compound; symmetry; case; theory; remark; result
cubic boron arsenide; -; Moᵢ defect, neutral charge state; DFT (PBEsol); "from a small supercell, whose images affect the defect strongly; the force constants are rough"; direction-independent on-site spring constant k of molybdenum 27.0 eV/Å²
a-InGaZnO (In:Ga:Zn = 2:1:2); -; "O atom (bonded to 1 In, 2 Ga and 1 Zn; 2.68 Å from the defect) at interstitial H (charge -1; as H on metal; nearest metals Zn at 1.7 Å, Zn at 1.8 Å, In at 3.0 Å, Ga at 3.0 Å and In at 3.2 Å)"; LAK on r²SCAN geometries; "such values missed their lab check; a learned potential made the glass; usually not the lowest form at this charge"; C_Q(¹⁷O) -2.07 MHz
the reaction RhCl3* → RhCl2* + Cl* on Si-terminated MnP-type RhSi(011) (axes b < a < c) precovered with 8.2 I per nm²; -; 1.58 nm² cell; harmonic transition-state theory on r²SCAN+rVV10//rev-vdW-DF2; "the same calculation in rev-vdW-DF2 missed its lab check on clean surfaces' barriers; the layer rearranges into a higher form than its reference, and a lower one may exist; the saddle has no imaginary mode on a rigid slab; may be too fast, as any rise to the separated fragments isn't counted"; "200 °C forward rate constant, log10(k/s⁻¹) 5.3; 300 °C forward rate constant, log10(k/s⁻¹) 6.6; 400 °C forward rate constant, log10(k/s⁻¹) 7.6"
HCl/α-MoO₃(010) adsorption system (10.8 molecules nm⁻², initially clean surface); -; surface area of 1.29 nm² per cell; r²SCAN+rVV10; "a rebuilt layer, which a real surface needn't reach; from a provisional projection; the slab may be too thin"; "baseline mean ICOHP per surviving Mo–O back bond, prior to modification, surface Mo that goes on to bond 1 added Cl -5.58 eV; ICOHP_avg,after of retained Mo–O back bonds for surface Mo coordinated by 1 added Cl -6.75 eV"
(100) face of bare copper; -; ordered monolayer of the carboxylic acid C12H25NO2 (R-COOH → RCOO* + ½ H2, R = 11-aminoundecyl), 5.26 molecules/nm², 2 per cell; r²SCAN+rVV10 on rev-vdW-DF2 geometries; "this kind of calculation missed its lab check; such changes were mostly too negative"; change in work function after coating (Δφ) -1.82 eV
gaseous Cu(hfac)(vtms); -; name: (hexafluoroacetylacetonato)(vinyltrimethylsilane)copper; G0W0@ωB97X-D3(BJ)//ωB97X-D3(BJ); not checked against measurements; "binding energy of occupied level 25, counted from the highest, with levels of like energy grouped 16.8 eV; binding energy of occupied level 26, counted from the highest, with levels of like energy grouped 16.8 eV; binding energy of occupied level 27, counted from the highest, with levels of like energy grouped 16.9 eV; binding energy of occupied level 28, counted from the highest, with levels of like energy grouped 18.1 eV; binding energy of occupied level 29, counted from the highest, with levels of like energy grouped 18.2 eV; binding energy of occupied level 30, counted from the highest, with levels of like energy grouped 19.8 eV"
SiHCl₃/PF₃-covered tetragonal MoSi₂(112) (Si-terminated, 4.0 PF₃/nm²); -; in-plane cell area 1.24 nm²; RPBE//rev-vdW-DF2; "the same calculation in rev-vdW-DF2 missed its lab check on clean surfaces; an adsorbed state may be short-lived; the layer has a lower arrangement that the search missed; the search may have missed a lower arrangement of the layer"; "Ead (negative = bound) 0.56 eV; ΔΔE_ads vs. clean surface (positive = weaker binding) 0.33 eV"
germanium; -; Ga_Ge-V_Ge associate, at the measured lattice, charge 0, spin 1/2, about Cs symmetry, nucleus: Ge with 3 Ge at 2.48 to 2.53 Å, 3.58 Å from the atom with the most spin, mean of 2 alike; r²SCAN on HSE06 geometries; "sensitive to the k-mesh; rough, as it's sensitive to the k-mesh; the isotropic part lacks core polarization"; "isotropic hyperfine coupling A_iso of the ⁷³Ge nucleus -40.3 MHz; anisotropic ⁷³Ge hyperfine coupling constant b (A∥ = a + 2b) -1.75 MHz"
amorphous In-Ga oxide (In:Ga = 2:1); -; "O atom (bonded to 2 In and 1 Ga; 3.71 Å from the defect) at an O vacancy holding one H (charge -1; as H on metal; the missing O was bonded to 3 In and 1 Ga; nearest metals In at 1.9 Å, Ga at 2.1 Å, In at 2.1 Å, In at 2.6 Å and In at 3.3 Å)"; r2SCAN meta-GGA; "not checked against measurements; a learned potential made the glass; the structure isn't a minimum in HSE06; it may ionize in a larger cell; metals trap two of the electrons, and in HSE06 such forms are almost never as stable as charge +1; without the cell's charged background, about 0.2 eV higher per unit of positive charge; with the core hole its sign may differ"; "O 1s BE shift (initial state only) vs. mean O BE of the defect-free film -0.40 eV; O 1s binding energy shift in the initial-state approximation, relative to the same atom without the defect 0.19 eV"
AlH(CH₂CHCH₂)(ads) → Al(CH₂CHCH₂)(ads) + H(ads) on Al-terminated Ni₂Al₃(101̄1); -; -; r²SCAN+rVV10//rev-vdW-DF2; this method puts whole depositions too far uphill; ΔrE for separately adsorbed species 0.22 eV
CuInP2S6-type monolayer of CuBiP2S6 at the transition state of uniform reversal with its dipole like the polar form's; -; polar state with its dipole up, applied field given as D/ε0, vertical, positive upward, ions clamped; r²SCAN+rVV10; not checked against measurements; energy relative to its polar form at 2 V/nm 194.53 meV per 10-atom cell
diamond (carbon); -; Sc_C defect, charge 0, spin 1/2, about Cs symmetry, nucleus: C with 4 C at 1.49 to 1.58 Å and 1 Sc at 2.45 Å, 1.49 Å from the atom with the most spin, mean of 4 alike; DD-PBE0 on HSE06 geometries; -; "isotropic ¹³C hyperfine coupling constant -11.6 MHz; anisotropic ¹³C HFC A_aniso (A∥ = A_iso + 2A_aniso) 1.42 MHz; N↑ − N↓ in the atom's Voronoi cell 0.003 electrons"
a-In-Sn-O (In:Sn = 5:1) containing an H_i defect; -; -; HSE06 hybrid DFT; "a learned potential made the glass; not checked against measurements; the RPA puts such levels lower in energy; some of its traps are shallow in r2SCAN, and may ionise in a larger cell"; "standard deviation of the ε(+1/-1) transition level across defect sites 0.29 eV; σ[ε(+1/-1)] over sites, any downhill hops included for each charge state 0.29 eV"
amorphous Al₂O₃/amorphous In₃GaZn₂O₈ heterostructure; -; "Al atom (bonded to 5 O at 1.80 to 2.01 Å; 3.2 Å from the defect's centre; 1.8 Å into the amorphous Al2O3 from the interface) at an O vacancy (charge +2; 2.1 Å into the amorphous Al2O3 from the interface) in a stack"; HSE06 ΔSCF; "atoms' shifts narrowly missed their lab check; one small model of the interface; includes a wider rearrangement of the stack; atoms move off their sites; the frozen core made Al's shifts 12% off in test molecules"; Al 2p binding energy shift relative to the average inside the defect-free amorphous Al₂O₃ 0.68 eV
Ti-doped GaAs (F-43m, 6.9×10²⁰ cm⁻³, 3.12% of Ga sites substituted); -; ordered neutral dopants, r2SCAN lattice parameters of the pristine host, site symmetry -42m, spin-orbit coupling neglected; TASK on r²SCAN geometries; "not checked against measurements; another form is close in energy, and other methods may prefer it"; "fraction of the conduction band edge state on titanium 0.1 %; minority-minus-majority spin splitting of the conduction band minimum (CBM) 0.003 eV"
reaction Ni(EtCp)2* → Ni(cyclo[C(CHCH3)CHCHCHCH])(EtCp)* + H* on Ni/Si-terminated NiSi(111) precovered with 3.9 CH3 per nm²; -; in-plane cell area 1.54 nm²; harmonic transition-state theory on RPBE//rev-vdW-DF2; "may be too fast, as any rise to the separated fragments isn't counted; the reactant is unbound in this method, so this means little"; "200 °C forward rate constant, log10(k/s⁻¹) 5.7; 300 °C forward rate constant, log10(k/s⁻¹) 7.1; 400 °C forward rate constant, log10(k/s⁻¹) 8.1"
HfC; Fm-3m; interstitial Cl, most stable site, Cl taken from HCl with release of H2; RPBE on rescaled r²SCAN geometries; not checked against measurements; "energy of solution ΔE_sol (ZPE not included) 5.54 eV; solution energy including r2SCAN zero-point energy 5.55 eV"
hexagonal AlTi₂C; P6₃/mmc; P at a vacancy trap on the Al sublattice, P adjacent to 6 Ti and 6 Al; PBEsol on rescaled r²SCAN geometries; not checked against measurements; "binding energy Eb between the vacancy and the P interstitial (zero-point vibrations omitted, positive if binding is favourable) 3.41 eV; energy released when the vacancy captures an interstitial P atom (positive if exothermic, with r²SCAN zero-point correction) 3.43 eV"
a-InGaZnO (In:Ga:Zn = 1:4:1); -; "O atom (bonded to 1 In and 2 Zn; 3.63 Å from the defect) at an O vacancy holding two H (charge +2; as one H on metal and a hydroxyl; the missing O was bonded to 1 In, 1 Ga and 1 Zn; nearest metals Ga at 2.1 Å, Zn at 2.2 Å, In at 2.7 Å, Ga at 2.8 Å and Zn at 3.1 Å)"; r2SCAN meta-GGA; "not checked against measurements; a learned potential made the glass; without the cell's charged background, about 0.2 eV higher per unit of positive charge; with the core hole its sign may differ"; "O 1s BE shift (initial state only) vs. mean O BE of the defect-free film -0.20 eV; O 1s binding energy shift in the initial-state approximation, relative to the same atom without the defect 0.29 eV"
4H-silicon carbide; -; B_C-Mg_Si associate, on the quasi-cubic site of C and the quasi-cubic site of Si, net spin 1 μB at charge +2 and 2 μB at charge +1; HSE06 hybrid DFT; "it has rearranged away from the named sites; one charge is never the lowest (negative U); the same atoms are lower as another defect; such values missed their lab check"; "0 K emission peak width (FWHM) for capture of a CBM electron by the +2 charge state 0.38 eV; FWHM at 0 K of the luminescence from hole capture by a centre of charge +1 0.33 eV"
amorphous InZnO_x (In/Zn = 2/1); -; "Zn atom (neighbours O at 1.90, 1.90 and 1.96 Å; nearest metal Zn at 2.95 Å; 2.38 Å from the defect) at an O vacancy (charge +2; the missing O was bonded to 2 In and 1 Zn; nearest metals In at 2.1 Å, Zn at 2.4 Å, In at 3.0 Å, Zn at 3.0 Å and In at 3.2 Å)"; LAK ΔSCF on r²SCAN geometries; "not checked against measurements; a learned potential made the glass; includes a lasting rearrangement of the glass; without the cell's charged background, about 0.2 eV higher per unit of positive charge"; Zn 2p core-level shift (CLS) from the mean Zn binding energy in the pristine film 0.60 eV
N-precovered Ir(111) (3.9 N per nm²) with adsorbed CH₂CCHC; -; in-plane cell area 1.03 nm²; rev-vdW-DF2; -; "net Bader charge of the adsorbate -0.49 e; adsorption-induced work function change -0.57 eV; highest-frequency harmonic mode of the adsorbate 3056 1/cm"
sapphire (aluminium oxide); -; Cl_O-F_O associate, charge +1, spin 1/2, about C1 symmetry, nucleus: O with 4 Al at 1.87 to 1.99 Å, 3.9 Å from the atom with the most spin; PBEsol on HSE06 geometries; this charge is never the stable one; "¹⁷O A_iso -41.4 MHz; ¹⁷O dipolar hyperfine coupling T (A∥ = a_iso + 2T) -2.18 MHz; N↑ − N↓ in the atom's Voronoi cell 0.023 electrons"
the reaction CH3OH* → CH3* + OH* on Rh(211) precovered with 9.4 CO per nm²; -; 1.07 nm² cell; optB88-vdW//rev-vdW-DF2; "the same calculation in rev-vdW-DF2 missed its lab check on clean surfaces' barriers; the layer rearranges into a higher form than its reference, and a lower one may exist"; activation barrier for the back reaction starting from separately adsorbed products 1.60 eV
a-InGaZnO₄ obtained at a quenching rate of 270 K ps⁻¹; -; "Zn atom (neighbours O at 2.00, 2.01 and 2.02 Å; H at 1.68 Å; nearest metal Zn at 3.05 Å; 1.68 Å from the defect) at two interstitial H from a split H2 (charge 0; as one H on metal and a hydroxyl; the metals nearest to either H are Zn at 1.7 Å, In at 2.1 Å, Zn at 2.5 Å, Zn at 2.5 Å and In at 2.7 Å)"; HSE06 ΔSCF on r²SCAN geometries; "not checked against measurements; a learned potential made the glass"; Zn 2p core-level shift (CLS) from the mean Zn binding energy in the pristine film 0.07 eV
vacuum-separated HfO₂ (101) slab containing 8 cation planes and constructed from the non-centrosymmetric orthorhombic structure (space group Pca2_1); -; polar c axis, coverage of 3 H₂O per 36 Å² on each face; r²SCAN+rVV10; "not checked against measurements; it may have no barrier to the lower form; only metastable"; "average cation–OH bond length for 3-fold coordinated OH on the positive polar surface 2.27 Å; average Bader charge qB of OH bridging 3 cations on the positively polarised face -0.69 e"
otherwise adsorbate-free GaP(110); -; reaction H* + H* → H2(g) (recombinative desorption) at two bonded surface atoms (Ga-H and P-H), in-plane supercell area of 1.25 nm²; rev-vdW-DF2//r²SCAN+rVV10; "not checked against measurements; a state may be no true minimum"; "ΔE_rxn to the adsorbed products, prior to product desorption 0.31 eV; energy required to desorb the gaseous product 0.07 eV"
an O vacancy with added S near the interface of amorphous Al2O3 on amorphous InGaZnO4; -; 0.6 Å into the amorphous Al2O3 from interface 1; HISS; "one site in one model; a lower structure may be missing; the passivant doesn't stay bonded at the defect; includes a wider rearrangement of the stack; an unsure charge correction; its depth differs with its charge; not checked against measurements"; energy gain on capture of a free S atom (positive if bound), Fermi level at the a-InGaZnO₄ valence band maximum 8.72 eV
3C-SiC (F-43m) with In on 6.25% of the C sites (3.0×10²¹ cm⁻³); -; periodic array of neutral dopants, at the undoped r2SCAN lattice, no spin-orbit coupling; LAK on r²SCAN geometries; "not checked against measurements; the valence band edge is ill-defined"; "doping-induced shift of the lowest level of the split valence band edge (majority spin) -0.581 eV; spectral weight (SW) of the lowest-energy majority-spin level arising from VBM splitting 66 %; ΔE_VBM (doped − undoped, 2nd-lowest sublevel, maj. spin) 1.834 eV; majority-spin spectral weight carried by the second-lowest level arising from the splitting of the valence band maximum (VBM) 25 %"
zinc-blende boron phosphide; F4̄3m; K_B defect; r2SCAN meta-GGA; -; "net atomic charge of K from Bader analysis, defect charge state +1 0.63 e; net atomic charge of K from Bader analysis, defect charge state 0 0.58 e; net atomic charge of K from Bader analysis, defect charge state -1 0.58 e; net atomic charge of K from Bader analysis, defect charge state -2 0.59 e"
clean hexagonal La₂O₃(0001) slab; -; ordered monolayer of the thiol C18H38S (R-SH → RS* + H*, R = octadecyl, H* on a surface anion), 4.99 molecules/nm², 2 per cell; BEEF-vdW on rev-vdW-DF2 geometries; "this kind of calculation missed its lab check; such changes were mostly too negative; includes a rearrangement of the surface"; surface-dipole contribution to the work function change on coating (vacuum-level step, no band bending) 0.05 eV
amorphous Y2O3; -; one triplet O2 molecule; r²SCAN on r²SCAN+rVV10 geometries; "not checked against measurements; a learned potential made the glass; the search can miss sites where the gas takes an electron or reacts; for the intact gas, which may also react with the glass; may be too low, as a cell with no path isn't counted; in some cells the gas reacts beyond the saddle, or the gas is partly an ion, which semilocal DFT favours, or some of the gas's spin passes to the glass, or a lower path may be missing, or counted from a lower form of the glass, or the top is approximate, as no saddle converged, or one of the path's saddles is unconfirmed, so the barrier may be too low, or the barrier is only a lower bound for its path"; median migration energy Em of 3 model cells (deepest site to the peak of the lowest-barrier path across the glass) 2.10 eV